Calculated properties

YSc$_{4}$In$_{3}$N$_{8}$ in C2/m, neutral N vacancy (next to 1 In and 5 Sc), 32-site supercell, all Δμ = 0 relative to the elemental phases by r2SCAN+D3(BJ) -> formation enthalpy 3.82 eV
Sc4Pt2AuAg in R-3m by DFT (PBEsol) -> DOS within ~0.2 eV of E$_{F}$ 0.725 states/eV per atom, Hill-averaged shear modulus G$_{H}$ 36.80 GPa, E$_{VRH}$ 100.7 GPa, elastic stiffness coefficient c$_{11}$ 184.5 GPa, elastic stiffness coefficient c$_{12}$ 102.8 GPa, elastic stiffness coefficient c$_{13}$ 96.48 GPa
In$_{2}$AlGaSe$_{6}$ in P1 by DFT (r2SCAN) -> mean bond length at the Al site for 4-fold coordination 2.413 Å
Co (cobalt), (0001) thin film, roughly 15 Å in thickness, outermost Co sites occupied by Cu by DFT (PBEsol) -> vacuum work function 4.92 eV
(111)-oriented AuCu3-type YSn$_{3}$ surface in Pm$\bar{3}$m, thickness t = 10.7 Å by DFT (r2SCAN) -> vacuum work function 3.89 eV
(001)-oriented B19 VPt surface in Pmma, thickness t = 9.5 Å by rev-vdW-DF2 -> vacuum work function 5.31 eV
D03 triiron aluminide, Mo replacing Al, on 1 of 8 sublattice sites by SCAN+rVV10 (remark: doubtful: it includes the strain energy of another functional's geometry) -> ΔE$_{sub}$ 1.04 eV
(101)-oriented BeCu$_{2}$I$_{4}$ surface in I$\bar{4}$2m, thickness t = 10.5 Å by HISS+SOC -> calculated min. direct gap 4.276 eV
Mg4SiGe3P2As6 in P1 by DFT (PBEsol) -> volume 23.6 Å³ per atom
Ba$_{4}$Zn$_{3}$AgPb$_{4}$ in Imm2 by SevenNet-l3i5 (machine-learned potential) -> ΔH$_{f}$ -0.44 eV per atom
ZrTi$_{3}$Fe$_{4}$ in P4/mmm by OFR2 (remark: doubtful) -> DOS within ~0.4 eV of E$_{F}$ 0.530 states/eV per atom
Se (selenium) in C2/c by r2SCAN+D3(BJ) (remark: doubtful: it relaxed to a cell whose proportions differ from the given one's by over 8%) -> average electron effective mass 0.22 m₀
SrCa$_{2}$LaNi in P4/mmm, neutral Ni vacancy, 30-site supercell by DFT (r2SCAN) -> average outward displacement of the defect's nearest neighbors 0.069 Å, largest displacement magnitude among host-lattice atoms 0.165 Å
(010)-oriented MnCoGe surface in Pnma, thickness t = 5.6 Å by DFT (r2SCAN) (remark: doubtful) -> DOS within ~0.2 eV of E$_{F}$ 0.494 states/eV per atom, spin polarisation of the electronic states near the Fermi level 2.54 %
RuCoNiAl in I-4m2, (100) surface, 7.2 Å film by hybrid DFT (HSE06) (remark: doubtful: it includes the strain energy of another functional's geometry) -> E$_{surf}$ 2.11 J m-2
SrO$_{4}$Cl$_{2}$ in Ccce, ultrathin sheet, 2 layers thick by rev-vdW-DF2 -> energy of cleavage 0.27 J m-2